Calculations on Pb2ZrTiO6 (space group R3m) with DFT-HSE06 yield a calculated widest gap in the density of states around EF of 3.893 eV and a calculated energy of the lowest unoccupied state relative to the highest occupied state of 3.893 eV.